Computed values

At the r2SCAN+rVV10 level, Cs₂KAmCl₆ (Fm3̄m) shows a total magnetic moment per atom of 0.60 Bohr magnetons per atom.
According to DFT (r2SCAN), MnFe₆Co₅ (Cmmm) has a total magnetic moment per atom of 2.44 Bohr magnetons per atom.
According to DFT (r2SCAN), Nb₂Mn₃Ir (C2/m) has a total magnetic moment per atom of 0.00 Bohr magnetons per atom.
According to DFT (r2SCAN), Sc₆Ni₂Cu (Immm) has a total magnetic moment per atom of 0.00 Bohr magnetons per atom.
At the DFT (r2SCAN) level, KBa₃RuO₆ (R3̄c) shows a total magnetic moment per atom of 0.00 Bohr magnetons per atom.
According to r2SCAN+rVV10, RbGdBeTe₃ (Cmcm) has a total magnetic moment per atom of 0.00 Bohr magnetons per atom.
According to DFT (r2SCAN), Eu₃MoO₆ (R3̄) has a total magnetic moment per atom of 2.10 Bohr magnetons per atom.
According to DFT (r2SCAN), MnAu₄Zn₇ (P1̄) has a total magnetic moment per atom of 0.00 Bohr magnetons per atom.
According to DFT (r2SCAN), Li₃Ce₃TiS₈ (R3̄m) has a total magnetic moment per atom of 0.20 Bohr magnetons per atom.
According to r2SCAN+U, CrSnVO₆ (P4₂nm) has a total magnetic moment per atom of 0.00 Bohr magnetons per atom.
According to DFT (r2SCAN), La3Mn2Ge7 (Cmmm) has a total magnetic moment per atom of 0.00 Bohr magnetons per atom.
At the r2SCAN+rVV10 level, GdScSb (P4/nmm) shows a total magnetic moment per atom of 0.16 Bohr magnetons per atom.
At the r2SCAN+rVV10 level, Ba₃Te₂ (R3̄m) shows a total magnetic moment per atom of 0.01 Bohr magnetons per atom.
At the DFT (r2SCAN) level, FeCo₂ (Cmcm) shows a total magnetic moment per atom of 2.22 Bohr magnetons per atom.
At the DFT (r2SCAN) level, LaSc₂Zn (Immm) shows a total magnetic moment per atom of 0.00 Bohr magnetons per atom.
According to r2SCAN+U+rVV10, Cu3BrCl3 (P63/m) has a total magnetic moment per atom of 0.04 Bohr magnetons per atom.